Computed values

The (11-20) facet of rhombohedral SnGe4Se2Te3 (R3m, No. 160) (6.2 Å thin film) was studied in hybrid DFT (HSE06) (remark: doubtful: the cell's symmetry or starting geometry may have kept it from a lower structure), where its surface formation energy equals 0.30 J m⁻².